{"formula": "ReWMoO₉", "sg": "P2/m", "xc": "revPBE", "theoretical energy band gap [eV]": 0.00}
{"formula": "AlVC₂", "sg": "P3m1", "xc": "PBEsol", "density of states N(E) averaged over approximately EF ± 0.4 eV [states/eV per atom]": 0.233}